r²SCAN+rVV10 run on monoclinic C₅H₈N₄O (space group No. 14) finished: dNN(H–N) = 1.01 Å, dNN(C–H) = 1.09 Å, dNN(C–N) = 1.16 Å, dNN(C–O) = 1.25 Å, nearest-neighbour C–C distance = 1.39 Å
r2SCAN run on trigonal SnCdTeO₆ (space group No. 150), tin-119 Mössbauer spectra finished: chemical isomer shift of tin relative to SnO₂ or CaSnO₃ = 0.09 mm/s, ΔEQ(Sn) = 0.21 mm/s, Vzz(Sn) = -2.50 ×10²¹ V/m², EFG asymmetry (Sn) = 0.39
r²SCAN+rVV10 run on monoclinic La₆Ge₂BiSe₃ (space group No. 12) finished: per-atom electron population of the occupied La(5d) states = 2.0, per-atom electron population of the occupied La(4f) states = 0.2, La 4f-band center vs. EF (occupied states) = -1.82 eV, per-atom electron population of the occupied Ge(4s) states = 1.4, Ge 4s-band center vs. EF (occupied states) = -7.49 eV, per-atom electron population of the occupied Ge(4p) states = 3.0
r²SCAN+rVV10 run on triclinic C₉H₁₀N₄O₂ (space group No. 2) finished: electron effective mass m* along a direction tilted 19° from the reciprocal axis a* = 1.6 m_0, conduction-band effective mass at 2° from [11̄1̄] = 4.4 m_0